DFT results

Al on Ti's site in a stack of amorphous Al2O3 between TiN(001) electrodes, in the electrode's outer plane at interface 1, at a site bonded to 5 N + 1 O, 8.6×10¹³ per cm²
functional: GGA-PBEsol
remark: one site in one model; only its sign was checked against measurements
shift of the electron barrier (positive if the effective work function rises): -0.04 eV

Al on Zr's site in a stack of monoclinic ZrO2(010) between TiN(001) electrodes, 2.4 Å from the electrode's outer plane at interface 1, at a site bonded to 1 N + 6 O, 9.2×10¹³ per cm²
functional: r²SCAN
remark: one site in one model; only its sign was checked against measurements
shift of the electron barrier (positive if the effective work function rises): 0.13 eV

interstitial hydrogen in an orthorhombic-phase Hf₀.₅Zr₀.₅O₂ stack with (001)-oriented tungsten top and bottom electrodes, 3.0 Å into the electrode, measured from interface 1, 7.5×10¹³/cm²
functional: r²SCAN
remark: one site in one model; only its sign was checked against measurements
shift of the electron barrier (positive if the effective work function rises): 0.00 eV

interstitial F in a metal/insulator/metal stack of amorphous SiO₂ between Ru(0001) electrodes, with 1.1 more O per nm², 1.7 Å from the terminating plane of the electrode at interface 1, density per area 10.5×10¹³ cm⁻²
functional: r²SCAN
remark: one site in one model; only its sign was checked against measurements
shift of the electron barrier (positive if the effective work function rises): 0.11 eV